First-principles data

MACE-MPA-0 (machine-learned potential) gives cadmium gallate [I-4] a bulk modulus K of 71 GPa. PET-OMat-S (machine-learned potential) gives PtPdNiSi6 [Imm2] a bulk modulus K of 136 GPa. Experimentally, unstrained HgS (α (cinnabar), P3121) has a bulk modulus of 19.4 GPa (298 K). PBE gives wurtzite HgS [P63mc] (on the lattice of CdS) a bulk modulus K of 58 GPa. PBEsol predicts that B3PAsSb [P3m1] has a bulk modulus K of 133 GPa. MACE-MPA-0 (machine-learned potential) predicts that ordered Sc0.5In0.5N [P-3m1] has a bulk modulus K of 168 GPa. SevenNet-0+D3(BJ) (machine-learned potential) gives MgMnSe2 [P-4m2] a bulk modulus K of 46 GPa. PBE gives lithium scandium tetrafluoride [R-3m] a bulk modulus K of 63 GPa. PBEsol predicts that Sc5GaN6 [P-6m2] has a bulk modulus K of 171 GPa. LDA gives zinc-blende SiGe [F-43m] a bulk modulus K of 86 GPa. PET-OMat-S (machine-learned potential) predicts that TiNbRu4RhAl3 [Amm2] has a bulk modulus K of 203 GPa. SevenNet-0+D3(BJ) (machine-learned potential) gives Be2SnSiN4 [Ama2] a bulk modulus K of 192 GPa. PET-MAD-S 1.6 (machine-learned potential) gives PbZnSe2 [R-3m] a bulk modulus K of 62 GPa.